Calculations on In2GaAs2Sb (Imm2) with PBEsol yield a volume of 28.3 Å3/atom.

With PBEsol, we obtain for zirconium monosilicide (P6_3/mmc) (biaxially strained by +0.8% in the (0001) plane) a computed bandgap energy of 0.00 eV. Experimentally, unstrained ZrSi (phase not stated) has a band gap of 0 eV (metallic, no gap).

With r2SCAN, we obtain for ordered Hf0.2Zr0.8N (Immm) a near-Fermi-level density of states (DOS, window half-width ≈ 0.2 eV) of 0.300 states/eV per atom.

With PBE, we obtain for ZrMoCS (P3m1) (P3m1 configuration, 50% heteroatomic pairs) (remark: doubtful: it includes the strain energy of another functional's geometry) a formation energy of -0.80 eV/atom.